HSE06 hybrid DFT run on WReS4 in P-6m2, at 1 GPa finished: computed band gap = 0.00 eV